First-principles data

HISS predicts that In vacancy with added H near the amorphous HfO₂/amorphous In₂O₃ interface (3.0 Å into the amorphous In2O3 from interface 1) (remark: one site in one model; a metastable level in HSE06; includes a wider rearrangement of the stack; its depth differs with its charge; the same calculation in HSE06 missed its lab check) has a (+1/0) charge transition level above the a-In₂O₃ VBM of 1.09 eV.